First-principles data

[revPBE] Se4 Sn1 Zr1, nanosheet, in the unit cell of ZrSnS₄: electron work function = 5.53 eV
[GGA-PBEsol] Mg3CuCl8, sheet: electron work function = 7.09 eV
[LDA] Se4 Sn1 Ta1, nanosheet: electron work function = 5.70 eV
[GGA-PBEsol] Se4 Sn1 Ti1, nanosheet: electron work function = 5.82 eV
[HSE03] Mo1 Se2 Te2 Ti1, nanosheet, in the unit cell of WMoSe₂Te₂ (remark: doubtful: this k-mesh is coarse for a metal): electron work function = 4.65 eV
[GGA-PBE] Se1 Te1 V1, nanosheet, uniaxial strain of +0.75% in the sheet plane, transverse to the shortest primitive vector (remark: doubtful): electron work function = 5.21 eV
[revPBE] ordered Hf₀.₅Ti₀.₅Se₂, nanosheet, uniaxial ε = +4% along the shortest lattice translation: electron work function = 5.20 eV
[GGA-PBEsol] SnCuO2, sheet, +1.5% uniaxial strain in its plane, at right angles to a shortest lattice vector (remark: doubtful): electron work function = 5.36 eV